Computed values

Sn-segregated Cu(001)/TiN(001) coincidence interface, areal solute density 1/0.83 nm⁻², commensurate 13:9 surface cells, θ = 33.7°, ε(TiN) = 1.5%, 1.5%
functional: r2SCAN meta-GGA
remark: not checked against measurements; an idealized interface, with no sites tried inside the TiN
ΔE_seg^s, bulk Cu substitutional site → Cu fracture surface (negative if segregation is favored): -1.66 eV